hydroxylated α-cristobalite SiO<sub>2</sub>(101) (single silanols, 4.9 OH/nm²), reaction O-H* + NbF5 → O-NbF4* + HF (first ligand exchange), 1.63 nm² cell / HSE06-D3(BJ)//r²SCAN+rVV10 with a ωB97M-V cluster correction (remark: not checked against measurements) / adsorption energy E<sub>ads</sub> of the reactant (negative = exothermic) -1.28 eV / final-state energy with the by-product desorbed, referenced to the isolated reactants -0.17 eV / ΔE<sub>rxn</sub> from separated reactants to products still adsorbed on the surface -1.10 eV / E<sub>des</sub> of the gas-phase product 0.94 eV
(2×1) Si(100) with H on every dimer atom, one each, etch step (*Ge)(*Si)(*SiH)SiH + HCl(g) → (*Si)(*SiH)SiHCl + *GeH (HCl breaking the Si-Ge back bond; Ge in place of one of the site's Si neighbours), 1.18 nm² cell / ωB97M-V//r²SCAN+rVV10 (remark: not checked against measurements) / E<sub>ads</sub> before reaction (negative = bound) -0.19 eV / reaction energy relative to the separated reactants -0.11 eV
Ge(100)-(2×1), with one F on each dimer atom, etch step (*Ge)2(*GeF)GeF + HF(g) → (*Ge)(*GeF)GeF2 + *GeH (HF breaking the Ge-Ge back bond), 1.28 nm² cell / HSE06-D3(BJ)//r²SCAN+rVV10 with a ωB97M-V cluster correction (remark: not checked against measurements) / adsorption energy E<sub>ads</sub> before reaction (negative = exothermic) -0.50 eV / product energy relative to the separated reactants 0.23 eV
H/Si(001)-(2×1), H-covered everywhere but the reaction site, reaction NH3(g) → NH2* + H* (dissociative adsorption; NH2 goes to the Si atom and H to the Ge atom) at the two atoms of one dimer (bare Si and bare Ge), 2.36 nm² cell / HSE06-D3(BJ)//r²SCAN+rVV10 (remark: not checked against measurements) / E<sub>ads</sub> before reaction (negative = bound) -1.46 eV / reaction energy from separated reactants to product -2.01 eV
bare Pd(111), reaction MoO2Cl2 → MoO2Cl* + Cl* (dissociative adsorption), 1.05 nm² cell / r²SCAN+rVV10 (remark: not checked against measurements; r2SCAN+rVV10's magnetism here may be an artefact) / E<sub>ads</sub> before reaction (negative = bound) -1.67 eV / reaction energy from separated reactants to product -2.13 eV / energy change from the separated reactants to the product, at the best site located -2.26 eV
Pt(111), with a quarter layer of O in fcc hollows (2×2), reaction RuCp2 → Ru(C5H5)* + C5H5* (dissociative adsorption), 1.07 nm² cell / r²SCAN+rVV10 (remark: not checked against measurements; its electronic state is in doubt) / E<sub>ads</sub> before reaction (negative = bound) -0.91 eV / reaction energy from separated reactants to product -0.74 eV / energy change from the separated reactants to the product, at the best site located -1.82 eV
β-phase Si<sub>3</sub>N<sub>4</sub> (0001) surface functionalized with OH at 6.0 groups/nm² and NH at 6.0 groups/nm², etch step (*N)2(*NH)Si(OH) + H2O(g) → (*N)(*NH)Si(OH)2 + *NH (H2O breaking the Si-N back bond (to *N)), 1.50 nm² cell / HSE06-D3(BJ)//r²SCAN+rVV10 with a CCSD(T) cluster correction (remark: not checked against measurements; the surface is metastable, as it has a lower form) / adsorption energy E<sub>ads</sub> before reaction (negative = exothermic) -0.55 eV / product energy relative to the separated reactants 0.63 eV